DFT results

bandylite (Cu[B(OH)4]Cl)
functional: DFT (r2SCAN)
net magnetic moment μ: 0.00 μB/atom

SrCaMnTiO6 [No. 4]
functional: r2SCAN+U
net magnetic moment μ: 0.00 μB/atom

MnInAlTe4 [No. 82]
functional: r2SCAN+rVV10
net magnetic moment μ: 0.00 μB/atom

BiCu(PO4)2 [No. 11]
functional: DFT (r2SCAN)
net magnetic moment μ: 0.00 μB/atom

Ba3Fe2O8 [No. 12]
functional: r2SCAN+U
net magnetic moment μ: 0.00 μB/atom

Ca2CuO3 [Immm]
functional: DFT (r2SCAN)
net magnetic moment μ: 0.00 μB/atom

Cs2NaVF6 [No. 12]
functional: r2SCAN+U
net magnetic moment μ: 0.20 μB/atom

Ag5In2F12 [No. 12]
functional: DFT (r2SCAN)
net magnetic moment μ: 0.00 μB/atom

YWO4 [No. 5]
functional: r2SCAN+U
net magnetic moment μ: 0.00 μB/atom

La4Cu6MnS10 [P-1]
functional: DFT (r2SCAN)
net magnetic moment μ: 0.00 μB/atom

Co2P2O7 (cobalt pyrophosphate) [No. 14]
functional: r2SCAN+U
net magnetic moment μ: 0.00 μB/atom

Ti6NiBi2 [No. 189]
functional: DFT (r2SCAN)
net magnetic moment μ: 0.00 μB/atom

MnNi2Al4 [No. 166]
functional: DFT (r2SCAN)
net magnetic moment μ: 0.00 μB/atom

Mn(BF4)2 (manganese(II) tetrafluoroborate) [No. 62]
functional: r2SCAN+U
net magnetic moment μ: 0.00 μB/atom

Sr2V3O8 [No. 12]
functional: r2SCAN+U
net magnetic moment μ: 0.23 μB/atom

PdSnF6 [No. 148]
functional: DFT (r2SCAN)
net magnetic moment μ: 0.00 μB/atom